First-principles data

Compound & Space group & Theory & Calculated excess of the least direct gap over the band gap, by the optimally tuned hybrid [eV] \\
\hline
monoclinic O4SeSr & P21/c, No. 14 & an optimally tuned hybrid (PBE-based, with a spin-orbit correction) & 0.02 \\